MgGeN2 [R3m] (+2% biaxial strain in the (0001) plane) was studied in LDA, where its mean atomic volume equals 12.1 Å³/atom.